First-principles data

AuGe$_2$LaMg [I$\bar{4}$m2, #119]; PBEsol; density of states within about 0.2 eV of the Fermi level 0.536 states/eV per atom; shear modulus (Hill average) 29.61 GPa; Young's modulus (Hill average) 79.41 GPa; elastic constant C11 142.0 GPa; elastic constant C12 47.01 GPa; elastic constant C13 64.43 GPa
BiCu$_3$Te$_4$ [I4/mmm, #139]; r2SCAN+SOC; density of states within about 0.2 eV of the Fermi level 0.569 states/eV per atom
Hf$_3$NV [Pm$\bar{3}$m, #221]; WC; density of states within about 0.2 eV of the Fermi level 0.789 states/eV per atom
cubic Laves phase Cr$_2$Nb, +2.4% uniaxial strain along [110], other dimensions held; HSE06; density of states within about 0.2 eV of the Fermi level 0.578 states/eV per atom; energy relative to the unstrained cell 8.171 meV/atom; uniaxial stress, positive in tension 7.759 GPa
In$_7$Sn$_2$ [P$\bar{3}$1m, #162], +0.8% biaxial strain in the (11-20) plane; HSE12s (remark: doubtful); density of states within about 0.2 eV of the Fermi level 0.416 states/eV per atom
Os$_3$Ta [Pm$\bar{3}$m, #221]; vdW-DF-cx; density of states within about 0.2 eV of the Fermi level 1.004 states/eV per atom; mean Fermi velocity 4.913 10⁵ m/s
AlC$_4$Hf$_2$Ta [Pmmm, #47]; r2SCAN+SOC; density of states within about 0.2 eV of the Fermi level 0.111 states/eV per atom
Tl2Se [P-3m1]; r2SCAN; density of states within about 0.2 eV of the Fermi level 0.039 states/eV per atom
BaNPd [P4$_2$/mmc, #131]; MS-B86bl; density of states within about 0.2 eV of the Fermi level 0.411 states/eV per atom
Au$_2$Cu [I4/mmm, #139]; LDA; density of states within about 0.2 eV of the Fermi level 0.295 states/eV per atom; mean Fermi velocity 10.79 10⁵ m/s
GeSi5C2 [Pmm2]; r2SCAN+SOC (remark: doubtful: the average over energy may be far from the value at the Fermi level itself, and can even change the other way); density of states within about 0.2 eV of the Fermi level 0.044 states/eV per atom
FeB-type SiTi [Pnma, #62]; HSE06; density of states within about 0.2 eV of the Fermi level 0.151 states/eV per atom
PScTi [P4/nmm, #129]; MS-PBEl; density of states within about 0.2 eV of the Fermi level 0.869 states/eV per atom
BaLiSn [P63/mmc]; HSEsol+SOC; density of states within about 0.2 eV of the Fermi level 0.890 states/eV per atom
TaMo5Rh2 [P-4m2], on the lattice of TaV5Rh2; r2SCAN; density of states within about 0.2 eV of the Fermi level 1.020 states/eV per atom
Sn$_2$TaV [I4mm, #107], at 1 GPa; HISS; density of states within about 0.2 eV of the Fermi level 0.395 states/eV per atom; mean Fermi velocity 3.161 10⁵ m/s